the perovskite phase of LaLuO3 (single-domain P21/m film, (001) orientation, biaxial strain of -1%, a ≤ b in pseudocubic notation, fixed cell at 0 K) was studied in r²SCAN+rVV10 with PBEsol's Born charges and ε∞ (remark: not checked against measurements), where its isotropic average of the static dielectric tensor equals 28.2, its static εr perpendicular to the film surface equals 29.0, its zero-frequency relative permittivity along a equals 24.9, its static permittivity εb equals 30.9 and its static εr along c equals 28.9.
Within PBE0-D3(BJ)//ωB97X-D3(BJ), gaseous cyclohexene is found to have a vertical ionization energy of 8.89 eV and an adiabatic ionisation energy of 8.52 eV.
Within rev-vdW-DF2, O2 adsorbed on the Rh(111) surface (remark: this method missed its lab check; some starts fell apart, so it may be short-lived) is found to have an adsorption energy (negative values indicate binding) of -1.70 eV and a formation energy relative to H2O(g) and H2(g) of 3.15 eV.
Within rev-vdW-DF2//r²SCAN+rVV10, EtCOOH adsorbed on fluorinated monoclinic HfO2(-111), with 18.3 F per nm² (molecularly adsorbed at 0.76 per nm²) (remark: not checked against measurements; the surface is metastable, as it has a lower form; a bond of the surface opens) is found to have an E_ads (negative for stable adsorption) of -1.27 eV.
Within r2SCAN meta-GGA, the Σ7 (111) twist grain boundary in fcc Cu (remark: not checked against measurements) is found to have a work of separation, W_sep of 2.72 J m⁻².
An O atom (bonded to 2 In, 1 Ga and 1 Zn; 2.61 Å from the defect) at an O vacancy holding one H (charge -1; as H on metal; the missing O was bonded to 1 In, 1 Ga and 1 Zn; nearest metals Ga at 1.4 Å, In at 1.8 Å, Zn at 2.2 Å, In at 3.2 Å and Zn at 3.3 Å) in amorphous In-Ga-Zn-O (In:Ga:Zn = 4:2:3) was studied in r2SCAN meta-GGA (remark: such values missed their lab check; a learned potential made the glass; it may ionize in a larger cell; metals trap two of the electrons, and in HSE06 such forms are almost never as stable as charge +1), where its C_Q (e²qQ/h) of ¹⁷O equals 2.26 MHz and its quadrupole asymmetry parameter η equals 0.82.
Mo(NtBu)2(NMe2)2 adsorbed on Si(100)-(2×1), with one Cl on each dimer atom (molecularly adsorbed at 0.42 per nm²) was studied in RPBE-D3//r²SCAN+rVV10 (remark: not checked against measurements; the gap nearly closes, so it's sensitive to the cell and method), where its E_ads (negative for stable adsorption) equals -0.54 eV.
Within transition-state theory on ωB97M-V//r²SCAN+rVV10, the reaction O-H* + Ru(cymene)(chd) → O-Ru(chd)(cymene·H)* (Ru(cymene)(chd) = (1,3-cyclohexadiene)(p-cymene)ruthenium) on OH-terminated amorphous SiO2 (4.1 OH nm⁻²) (1.45 nm² slab cell, gas phase at 10 Pa) (remark: r2SCAN+rVV10 missed its lab check on sticking probabilities; a lower path may exist; one patch of a glass that a learned potential made; the adsorbed and transition states count from slightly different forms of the surface; the reference surface relaxed to a lower form; the slab has a lower form; with estimated vibrations) is found to have a log10 of the first-order rate constant for reaction of the adsorbed species, in s⁻¹, at 250 °C of -4.8.
Within r²SCAN+rVV10, SiH(NMe2)3 adsorbed on bare rutile SnO2(110) (molecularly adsorbed at 0.78 per nm²) (remark: not checked against measurements; depends on the slab's thickness; at best metastable, as a reacted form is lower in r2SCAN+rVV10) is found to have an E_ads (negative for stable adsorption) of -2.50 eV.
Ir(cyclo[CH2CHCHCHCHCH])(MeCp) adsorbed on Ir(211) was studied in RPBE//rev-vdW-DF2 (remark: the same calculation in rev-vdW-DF2 missed its lab check; a pose with a barely broken bond is lower; some starts fell apart, so it may be short-lived), where its E_form (ref. Ir(s), CH4(g), H2(g)) equals 12.47 eV.
The etch step *NH + HF(g) → F (on 1 Si) + *NH-H (HF splitting its H-F bond; once the site has reacted with 1 HF) on bare (10-10) surface of β-Si3N4 (simulation cell of 1.32 nm²) was studied in r²SCAN+rVV10 (remark: the surface is metastable, as it has a lower form), where its newly formed N–H bond distance in the product state equals 1.02 Å.
An O atom (bonded to 2 In, 1 Ga and 1 Zn at 1.98 to 2.34 Å) in amorphous In-Ga-Zn-O (In:Ga:Zn = 5:1:6) (sample 3, generated by quenching, no defect introduced) was studied in HSE06 on r²SCAN geometries (remark: such values missed their lab check; a learned potential made the glass; the sign means little, as η is near 1), where its C_Q (e²qQ/h) of ¹⁷O equals 3.10 MHz.